First-principles data

monoclinic HfO2(-111) hydroxylated to 2.3 bridged and 2.3 terminal OH groups/nm², Cl atom (in Cl3HMoO; bonded to Mo) of the adsorbed product of the step O-MoCl4* + H2O → O-MoCl3(OH)* + HCl (earlier: MoCl5 binds at O-H and loses Cl as HCl), coverage 0.76 per nm²
functional: r2SCAN on r2SCAN+rVV10 geometries
remark: the product may have lower forms
Bader effective charge of chlorine in the ground state: -0.53 e
Bader charge of Cl with the core hole (hole charge included): 0.10 e
adsorbate's uptake of Bader electrons in response to core ionisation (overstates the charge transfer): 0.31